Formula & Symmetry & Case & Method & Remark & Result \\
\hline
CuMnBr₆ & #12 & neutral bromine self-interstitial, periodic cell with 24 atoms & rVV10 & - & DOS within ~0.4 eV of EF 0.519 states/eV per atom; largest on-site spin moment 2.899 μB \\
CrMo3Fe16Rh4 & P-43m & - & DFT-PBEsol & doubtful & DOS within ~0.4 eV of EF 0.989 states/eV per atom; degree of spin polarisation around EF 11.20 %; largest on-site spin moment 2.226 μB; energy relative to the composition-weighted average of CrFe₄Rh and MoFe₄Rh in their F-43m forms 1.116 meV atom⁻¹ \\
Ca2MgAu4Ga3 & P-4m2 & neutral Au vacancy (site 3 of 3), 30-atom cell & mBEEF & - & DOS within ~0.4 eV of EF 0.424 states/eV per atom \\
Hf2Ti3Nb3C4 & P3m1 & P substituting for C (site 3 of 4), 1 in 16 & DFT-PBEsol & - & DOS within ~0.4 eV of EF 0.669 states/eV per atom \\
Nb₂Mo₂CN₃ & #10 & substitutional phosphorus impurity at the nitrogen site (site 2 of 3), site fraction 1/12 & SG4 & - & DOS within ~0.4 eV of EF 0.326 states/eV per atom \\
Mo₃VTe₈ & #44 & - & optB88-vdW & - & DOS within ~0.4 eV of EF 0.399 states/eV per atom; degree of spin polarisation around EF -8.60 %; largest on-site spin moment 0.643 μB \\
PtAgBi₂O₆ & #146 & neutral interstitial hydrogen atom, periodic cell with 30 atoms & DFT-PBEsol & doubtful: the average over energy may be far from the value at the Fermi level itself, and can even change the other way & DOS within ~0.4 eV of EF 0.309 states/eV per atom \\
TiV₁₃Co₂ & #8 & large pair separation & optB88-vdW & - & DOS within ~0.4 eV of EF 1.340 states/eV per atom \\
Hf₂ScRu₄In & #10 & - & DFT-PBEsol & - & DOS within ~0.4 eV of EF 0.626 states/eV per atom; isotropic shear modulus μ (Hill approximation) 87.92 GPa; polycrystalline Young's modulus (Hill) 229.0 GPa; highest phonon frequency at q = 0 for the cell used in the calculation 260.9 cm^-1; energy relative to the composition-weighted average of Hf₃Ru₄In and Sc₃Ru₄In in their R-3m forms -15.69 meV atom⁻¹; VRH Poisson's ratio 0.302 \\
HfCuSn & I4/mmm & Bi substituting for Sn, 1 in 10 & DFT (LDA) & - & DOS within ~0.4 eV of EF 0.354 states/eV per atom \\
BaAuIn2Ge & I4mm & neutral In-on-Au antisite, 25-atom cell & rev-vdW-DF2 & - & DOS within ~0.4 eV of EF 0.333 states/eV per atom \\
BaPt4Ge12 & Im-3 & Ag substituting for Pt, 1 in 8 & r2SCAN+D3(BJ)+SOC & - & DOS within ~0.4 eV of EF 0.443 states/eV per atom \\
Y2Pt3CuGa4 & C222 & Hf substituting for Y, 1 in 6 & DFT-HSE06 & doubtful: the cells may differ in a second way, such as a distortion that only some of them made, so their differences needn't come from the stated change & DOS within ~0.4 eV of EF 0.403 states/eV per atom \\
Pd3Pt2NiGe3 & Pm & Ir substituting for Pt (4-fold site), 1 in 8 & AM05 & - & DOS within ~0.4 eV of EF 0.312 states/eV per atom \\
AuCu2InS4 & I-42m & - & DFT-r2SCAN & doubtful: the average over energy may be far from the value at the Fermi level itself, and can even change the other way & DOS within ~0.4 eV of EF 0.576 states/eV per atom \\
WS3 & P6/mmm & - & DFT-r2SCAN & - & DOS within ~0.4 eV of EF 0.463 states/eV per atom \\